1. rutile TiO2 with 1 Ti replaced by Bi and 1 by Ta in a supercell of 16 formula units, most stable of the configurations tested, unstressed P1 structure, axes as in ideal rutile with a ≤ b: GGA-PBEsol (remark: the same calculation in r2SCAN+rVV10 missed its lab check; the rutile cell can't hold a distortion that may lower it; functionals disagree on how polar it is; the cell is polar, so this may be a frozen ferroelectric's response; undoped rutile TiO2 comes out much too soft) soft-mode frequency along a 36 cm-1, soft-mode frequency along b 36 cm-1, soft-mode frequency along c 46 cm-1, soft-mode share of the ionic permittivity along a 0.13, soft-mode share of the ionic permittivity along b 0.10, soft-mode share of the ionic permittivity along c 0.68
2. clean Mo(110), C atom (bonded to 3 H and C; one of 4 alike) of intact adsorbed Zr(NEtMe)4, adsorption density 0.65 nm⁻²: RPBE ΔSCF on r2SCAN+rVV10 geometries (remark: not checked against measurements; a charge-transfer final state, so the main line may lie higher) core-level C 1s binding-energy shift (relative to C bonded to 3 H and C in gaseous Zr(NEtMe)4, after adding the adsorbate-free surface's work function) -0.18 eV
3. clean (11-20) AlN, neutral Mg atom on Al's site, cell area 1.07 nm²: HSE06-D3(BJ)//r2SCAN+rVV10 (remark: r2SCAN+rVV10 missed its lab check; its electronic state is in doubt) segregation energy from the fifth atomic layer to the top atomic layer (negative if favourable) -1.52 eV, segregation energy from the fifth atomic layer to the second atomic layer (negative if favourable) -0.61 eV, segregation energy from the fifth atomic layer to the fourth atomic layer (negative if favourable) -0.32 eV
4. amorphous TeO2 network, reaction Te-O + H2O → Te-OH + H-O of one molecule with one Te-O bond, local geometry of one site selected for a low transition state: Te–O 2.11 Å, Te–O–Te 125°, 4 O nearest neighbours at the attacked Te, 2 Te at the leaving O: r2SCAN+rVV10 (remark: this method missed its lab check on reaction energies; a learned potential made the glass; other bonds change too) free energy of reaction (each gas at 1 bar, 25 °C) 0.51 eV, free energy of reaction (each gas at 1 bar, 400 °C) 1.12 eV, free energy of reaction (each gas at 1 bar, 900 °C) 1.89 eV
5. cubic CdTe, tellurium-site antimony (Sb_Te), chemical potentials referenced to the elemental phases: r2SCAN+rVV10 with HSE06 band edges (remark: not checked against measurements) formation energy with Fermi level in mid gap 1.56 eV, most stable charge with Fermi level in mid gap -1 e
6. Al0.75Sc0.25N in the sodium chloride structure with Si occupying 2.08% of the cation positions and C occupying 2.08% of the anion positions, σ = 0, single SQS configuration, Al35Sc12SiCN47: GGA-PBEsol (remark: not checked against measurements) lattice constant a 4.172 Å
7. RhSi (Pnma), Ru on Si's site: PBEsol on r2SCAN geometries (remark: not checked against measurements) solution energy (against bulk Ru and bulk Si) 4.19 eV
8. N-vacancy–2H complex near the interface of a Si3N4 overlayer on the polar Al0.25Ga0.75N faces, 1.2 Å into amorphous Si3N4 from interface 1 (metal-polar Al0.25Ga0.75N(0001)/Si3N4): r²SCAN (remark: one site in one model; the glass itself may hold the carrier; the defect moves or rebonds away from this site; the same calculation in HSE06 missed its lab check) transition level above valence band of Al0.25Ga0.75N (+3/+1) 0.92 eV
9. Bi3SbTe6 (R-3m), tantalum at an interstitial site (Ta_i), alloy with an ordered atomic arrangement: HSE (remark: a lower state may be missing; a charge may not be stable; a further charge may be stable; this method missed its lab check) highest stable charge 5 e
10. atomic O adsorbed on Ru(0001) precovered with 1.9 (MeCp) per nm², supercell area of 1.59 nm²: RPBE//rev-vdW-DF2 (remark: the same calculation in rev-vdW-DF2 missed its lab check on clean surfaces) formation energy (against H2O(g) and H2(g)) -0.15 eV
11. amorphous InGaZnO_x (In/Ga/Zn molar ratio 3/2/1), In atom (bonded to 6 O; 3.08 Å from the defect) at an O vacancy (charge +2; the missing O was bonded to 1 Ga and 3 Zn; nearest metals Zn at 2.4 Å, Zn at 2.5 Å, Zn at 2.6 Å, Ga at 2.7 Å and In at 3.1 Å): r²SCAN (remark: such values missed their lab check, which had only other elements; a learned potential made the glass) quadrupole coupling C_Q of ¹¹⁵In 292 MHz, field-gradient asymmetry η 0.86
12. Si3H8* → SiH3SiH2SiH2* + H* elementary reaction on Si-terminated PtSi ((011) facet, axes b < a < c) with an F precoverage of 5.1 per nm², supercell area of 1.58 nm²: harmonic transition-state theory on RPBE//rev-vdW-DF2 log10 of the backward rate constant in s⁻¹ (300 °C, per site at unit coverages) 8.1